| crystal | space group | functional | total magnetic moment per atom [μB/atom] |
|---|---|---|---|
| lithium manganese selenide LiMnSe2 | P3m1 | r2SCAN meta-GGA | 1.00 |
| Rb3N2Br9 | P4/mmm | r2SCAN meta-GGA | 0.00 |
| Co2Si | Fm-3m | DFT (PBE) | 0.18 |
| intermetallic Na2PtHg | Fm-3m | r2SCAN meta-GGA | 0.00 |
| nickel palladium boride Ni20Pd3B6 | Fm-3m | DFT (PBEsol) | 0.00 |
| sodium manganese fluoride NaMn2F7 | C2/c | DFT (PBE) | 0.80 |
| Pb3Hg2S5 | Cmcm | r2SCAN meta-GGA | 0.00 |
| cubic SrCsCl3 | - | HSE06 hybrid DFT | 0.00 |
| γ-Sn3N4 | - | r2SCAN meta-GGA | 0.00 |
| PdBrCl | I-4 | r2SCAN+rVV10 | 0.00 |
| intermetallic Sc3TaOs2Cu | I4mm | r2SCAN meta-GGA | 0.00 |
| AcFeO2 | R-3m | r2SCAN+U | 0.00 |